DFT results

Within LAK with a full core hole on r2SCAN geometries, an O atom (of a hydroxyl; neighbours Zn at 2.09 Å (which has 4 O), In at 2.19 Å (6 O), In at 2.34 Å (6 O); H at 0.986 Å; 0.99 Å from the defect) at interstitial H (charge +1; as a hydroxyl; nearest metals Zn at 2.4 Å, Zn at 2.4 Å, Zn at 2.6 Å, In at 2.6 Å and In at 2.9 Å) in indium zinc oxide (amorphous, 1 In per 3 Zn) (broadening = 1 eV, energy calibrated to expt. ZnO peak) (remark: such values missed their lab check; a learned potential made the glass) is found to have an oxygen K-edge XAS onset (0.25 Mb cross-section threshold) of 533.62 eV, a normalized first moment of the O K-edge XAS spectrum over 528–548 eV of 539.25 eV, an energy of the 1st of 3 peaks in the oxygen K-edge X-ray absorption spectrum of 535.8 eV, an O K-edge absorption peak energy (2nd of 3 peaks) of 539.0 eV and an energy of the 3rd of 3 peaks in the O K-edge XAS spectrum of 543.6 eV. An O atom (neighbours Ga at 1.86 Å (which has 4 O), Ga at 1.87 Å (5 O), Ga at 1.91 Å (4 O); 3.06 Å from the defect) at an O vacancy (charge +2; the missing O was bonded to 2 Ga; nearest metals Ga at 1.9 Å, Ga at 2.7 Å, Ga at 2.8 Å, In at 2.8 Å and Ga at 3.1 Å) in indium gallium oxide (amorphous, 1 In per 2 Ga) (broadening = 1 eV, energy calibrated to expt. ZnO peak) was studied in r2SCAN with a full core hole (remark: such values missed their lab check; a learned potential made the glass), where its oxygen K-edge XAS onset (0.25 Mb cross-section threshold) equals 533.22 eV, its normalized first moment of the O K-edge XAS spectrum over 528–548 eV equals 539.04 eV, its energy of the 1st of 2 peaks in the oxygen K-edge X-ray absorption spectrum equals 534.9 eV and its O K-edge absorption peak energy (2nd of 2 peaks) equals 538.7 eV.